silver–copper alloy (Cu content: 1%, grain size: 40 nm, boundary type: Σ5(310)) was studied in VASP (PBEsol) with Borisov's relation, where its activation energy of silver at the annealed coverage equals 0.368 eV and its segregation energy equals -0.227 eV. Within our DFT code (PBE) with saddles, Ag with 1% Sn, 200 nm grains and Σ5(310) boundaries is found to have an activation energy of silver at the annealed coverage of 0.404 eV and a segregation energy of -0.175 eV. silver–sulfur alloy (S content: 0.18%, grain size: 80 nm, boundary type: Σ5(310)) was studied in our DFT code (PBE) with saddles, where its activation energy of silver at the annealed coverage equals 0.382 eV, its solute left in the grains equals 0.018 at% and its segregation energy equals -0.742 eV. Within VASP (PBEsol) with Borisov's relation, Ag with 0.8% Hf, 25 nm grains and Σ5(310) boundaries is found to have an activation energy of silver at the annealed coverage of 0.428 eV, a solute left in the grains of 0.527 at% and a segregation energy of -0.312 eV. silver–scandium alloy (Sc content: 0.6%, grain size: 42 nm, boundary type: Σ5(310)) was studied in our DFT code (PBE) with saddles, where its activation energy of silver at the annealed coverage equals 0.716 eV, its solute left in the grains equals 0.321 at% and its segregation energy equals -0.456 eV.